Mo3Sb7 in Im-3m, Sn substituting for Sb (7-fold site), 7.14% Sn; PBEsol; density of states within about 0.4 eV of the Fermi energy: 0.891 states/eV per atom
FeB-type TiSi(100) slab in Pnma, 6.5 Å thick layer; PBEsol; average distance from each atom to its closest neighbor: 2.428 angstrom; vertical distance between the film's topmost and bottommost nuclei: 4.801 angstrom; minimum nearest-neighbour distance: 2.364 angstrom
ordered AlP0.75As0.25(010) slab in Cm, 9.8 Å thick layer; r2SCAN; surface energy γ: 0.99 J/m²
LaLuO3 in Pnma, (100) surface, 8.8 Å film; PBE; electron affinity χ: 2.12 eV